Crystal; Symmetry; Functional; Result
V2ZnGa; P4/mmm; r2SCAN; formation energy -0.28 eV per atom
YAgBi2S5; Cmc21; HSE06; "calculated least direct gap 1.50 eV; calculated band gap with spin-orbit coupling 1.17 eV; calculated least direct gap with spin-orbit coupling 1.17 eV"
Ba6SeS3Br2; C2/m; r²SCAN+rVV10; "electrons per atom (filled shells, Br 4p) 5.8; band centre from the Fermi level (filled shells, Br 4p) -6.27 eV"
LaCoAl5; P4/mmm; r2SCAN; "wavelength (dip in reflectance) 660 nm; reflectance (dip in reflectance) 46 %"
Au3Zn8; C2/m; r2SCAN; "interband ε2 (3 eV) 10; interband ε2 (5 eV) 3.2"
Rb2Ca(CO3)2; R-3m; r2SCAN; "electron density of states mass 0.94 m_e; effective density of conduction states at 300 K 2.3e+19 per cm³; distance to the next conduction band 0.02 eV; hole mass 2.9 m_e; hole density of states mass 3.8 m_e; effective density of valence states at 300 K 1.9e+20 per cm³"
Pd4PtAu3; I4/mmm; r2SCAN; "shear modulus 44.7 GPa; Young's modulus 124 GPa; Poisson ratio 0.39; density 15.8 g/cm³; hydrostatic bulk modulus 181 GPa; universal anisotropy index 1.3"
C8H5FeNO2S; P-1; HSE06; "calculated least direct gap 4.06 eV; calculated band gap with spin-orbit coupling 4.03 eV"